DFT results

Crystal; Symmetry; System; Functional; Result; experiment
NaAlSe2; I-42d; -1.6% uniaxial strain along [110]; DFT-HSE06; "unit cell dimension a 6.544 Å; cell parameter along the c axis 9.871 Å; volumetric mass density 3.268 g/cm³; mean distance to the closest neighbouring atom 2.514 Å; shortest Na–X distance (X in the first shell) 2.890 Å; longest Na–X distance (X = first-shell neighbor) 2.898 Å"; -
indium gallium aluminum phosphide In3GaAl3P7; R3m; -2% biaxial strain in the (0001) plane; DFT-HSE06; "unit cell dimension a 3.914 Å; cell parameter along the c axis 69.41 Å; volumetric mass density 3.851 g/cm³; mean distance to the closest neighbouring atom 2.396 Å; shortest P–X distance (X in the first shell) 2.351 Å; longest P–X distance (X = first-shell neighbor) 2.547 Å"; -
chlorotrifluoromethane; Cmc21; at 4 GPa; HSE06+D3; "unit cell dimension a 6.597 Å; length of lattice vector b 8.994 Å; cell parameter along the c axis 4.397 Å; volumetric mass density 2.659 g/cm³; mean distance to the closest neighbouring atom 1.409 Å"; -
barium zirconium nitride BaZrN2; I-42d; -; DFT-r2SCAN; "unit cell dimension a 6.006 Å; cell parameter along the c axis 8.622 Å; volumetric mass density 5.480 g/cm³; mean distance to the closest neighbouring atom 2.250 Å"; -
SrBi2O4; R-3m; -; r²SCAN+D3(BJ); "unit cell dimension a 3.975 Å; cell parameter along the c axis 29.47 Å; volumetric mass density 7.038 g/cm³; mean distance to the closest neighbouring atom 2.170 Å"; SrBi2O4 (C2/m): density = 7.392 g/cm³ (from XRD lattice parameters)
intermetallic ZrTa2Fe3; P4/mmm; -; DFT-PBEsol; "unit cell dimension a 3.042 Å; cell parameter along the c axis 9.317 Å; volumetric mass density 11.96 g/cm³; mean distance to the closest neighbouring atom 2.613 Å; shortest Fe–X distance (X in the first shell) 2.572 Å; longest Fe–X distance (X = first-shell neighbor) 3.042 Å"; -
Mo5Ge3; I4/mcm; -1.5% uniaxial strain along [001]; DFT-r2SCAN; "unit cell dimension a 9.884 Å; cell parameter along the c axis 4.884 Å; volumetric mass density 9.711 g/cm³; mean distance to the closest neighbouring atom 2.550 Å; shortest Ge–X distance (X in the first shell) 2.442 Å; longest Ge–X distance (X = first-shell neighbor) 2.788 Å"; unstrained Mo5Ge3 (W5Si3 type, I4/mcm): a = 9.837, c = 4.973 Å
intermetallic WNi7; Fm-3m; +1.6% uniaxial strain along [111]; DFT-PBEsol; "unit cell dimension a 7.078 Å; volumetric mass density 11.14 g/cm³; mean distance to the closest neighbouring atom 2.486 Å; shortest W–X distance (X in the first shell) 2.486 Å; longest W–X distance (X = first-shell neighbor) 2.519 Å; mean ε_trans -0.375 %"; -